Simulation summary

* an SnS-type monolayer of SnS, at +2% biaxial strain, uniform polarization reversal at fixed lattice, s is the path length over all atoms: r2SCAN+rVV10 (remark: not checked against measurements) energy at a distance of 0.17 Å along the path minus the initial energy 32.7 meV per 4-atom cell, energy at a distance of 0.35 Å along the path minus the initial energy 100.2 meV per 4-atom cell, energy at a distance of 0.54 Å along the path minus the initial energy 126.8 meV per 4-atom cell, energy at a distance of 0.72 Å along the path minus the initial energy 107.8 meV per 4-atom cell, energy at a distance of 0.91 Å along the path minus the initial energy 88.9 meV per 4-atom cell
* monolayer GeS in the SnS structure, at -1% biaxial strain, uniform polarization reversal at fixed lattice, s is the path length over all atoms: r2SCAN+rVV10 (remark: not checked against measurements; the gap closes away from the polar form, so it's sensitive to the k-mesh) energy at a distance of 0.17 Å along the path minus the initial energy 50.3 meV per 4-atom cell, energy at a distance of 0.4 Å along the path minus the initial energy 326.8 meV per 4-atom cell, energy at a distance of 0.68 Å along the path minus the initial energy 573.6 meV per 4-atom cell, energy at a distance of 1.08 Å along the path minus the initial energy 297.0 meV per 4-atom cell, energy at a distance of 1.43 Å along the path minus the initial energy 253.2 meV per 4-atom cell